## Na2Li2BaSr3H12 in P-4m2
r2SCAN+D3(BJ) results
remark: doubtful: it includes the strain energy of another functional's geometry
E_mix (ref. NaLiBa2H6 and NaLiSr2H6, both Fm-3m): 3.719 meV per atom